We ran SevenNet-l3i5 (machine-learned potential) on the (11-20) surface of TaSiC2 (P63mc) (6.4 Å film) and found that its specific surface energy is 1.73 J/m2.
When A15 Nb3Pt (Pm-3n) is calculated with PBE (remark: doubtful), the DOS near E<sub>F</sub> (about ±0.4 eV) is 1.038 states/eV per atom.
We ran LDA on orthorhombic CoCrS<sub>2</sub>Br<sub>2</sub> (Pmm2, No. 25) and found that its net spin moment is 0.49 Bohr magnetons per atom.
We ran PBE on the point defect Sb<sub>i</sub>[0] in trigonal Ga<sub>3</sub>AsSb<sub>2</sub> (P3m1, No. 156) (simulation box of 24 atoms) and found that its max. displacement of host atoms is 1.924 Å.